Calculated properties

- Ba2AgS2I2 (space group I4/mmm): r2SCAN+rVV10 density 5.27 g/cm³, energy above competing phases -31 meV/atom, cohesive energy 4.06 eV/atom, states at Fermi level 0.11 per eV per atom
- hexagonal Mg2CuAl3 (space group P63/mmc): r²SCAN density 3.18 g/cm³, energy above competing phases 15 meV/atom, cohesive energy 3.13 eV/atom, states at Fermi level 0.33 per eV per atom